Calculated properties

1. GeV(BO3)2 in R-3: r2SCAN+U mean Bader basin volume (Ge) 6.0 Å³, mean Bader basin volume (V) 10.1 Å³, mean Bader basin volume (B) 1.4 Å³, mean Bader basin volume (O) 11.8 Å³
2. Nb<sub>3</sub>MgCa<sub>4</sub>N<sub>8</sub> in R-3m, rhombohedral: r2SCAN mean Bader basin volume (Ca) 11.2 Å³, mean Bader basin volume (Mg) 4.8 Å³, mean Bader basin volume (Nb) 10.4 Å³, mean Bader basin volume (N) 14.2 Å³
3. RuCuAc<sub>2</sub>O<sub>6</sub> in I4/m, tetragonal: r2SCAN+U mean Bader basin volume (Cu) 8.6 Å³, mean Bader basin volume (Ac) 20.2 Å³, mean Bader basin volume (Ru) 10.2 Å³, mean Bader basin volume (O) 11.7 Å³
4. ZrY<sub>2</sub>S<sub>5</sub> in Cmcm, orthorhombic: r2SCAN+rVV10 mean Bader basin volume (Y) 14.6 Å³, mean Bader basin volume (Zr) 13.0 Å³, mean Bader basin volume (S) 33.3 Å³
5. Sc<sub>4</sub>CaTe<sub>6</sub> in Cmcm, orthorhombic: r2SCAN+rVV10 mean Bader basin volume (Ca) 14.9 Å³, mean Bader basin volume (Sc) 12.2 Å³, mean Bader basin volume (Te) 40.3 Å³
6. MnNaBO<sub>3</sub> in C2/c, monoclinic: r2SCAN+U mean Bader basin volume (Na) 8.3 Å³, mean Bader basin volume (Mn) 9.9 Å³, mean Bader basin volume (B) 1.6 Å³, mean Bader basin volume (O) 15.0 Å³
7. AlCa in Cmcm, orthorhombic: r2SCAN mean Bader basin volume (Ca) 16.5 Å³, mean Bader basin volume (Al) 38.4 Å³
8. Mg(NO3)2·2H2O in P21/c: r2SCAN+rVV10 mean Bader basin volume (Mg) 4.7 Å³, mean Bader basin volume (N) 5.5 Å³, mean Bader basin volume (H) 1.9 Å³, mean Bader basin volume (O) 14.8 Å³